Simulation summary

crystal & functional & remark & E$_{B}$(Ni 2p3/2) in the bulk (interior line, E$_{F}$ = 0, calibrated to one experimental peak) [eV] \\
\hline
bare NiSi(010), in the setting Pnma, whose b is the shortest axis & PBEsol ΔSCF on r2SCAN+rVV10 geometries & its lab check passed, but had no case like this; the thin slab distorts; the surface is metastable, as it has a lower form; its calibration, in a metal, may not carry over & 853.66 \\